V_As+2H defect near the interface of Al2O3 on GaAs(001) with an As-terminated surface, distance from interface 1 0.7 Å, within GaAs, upper (001) face ending in As and adjoining Al2O3 | DFT (r2SCAN) (remark: one site in one model; this method missed its lab check) | Ga-H bond length (charge state -1) 1.575 Å | harmonic Ga-H stretch wavenumber (charge state -1) 1809 cm-1 | anharmonic Ga-H stretch wavenumber (charge state -1) 1729 cm-1 | harmonic Ga-D stretch wavenumber (charge state -1) 1289 cm-1 | anharmonic Ga-D stretch wavenumber (charge state -1) 1248 cm-1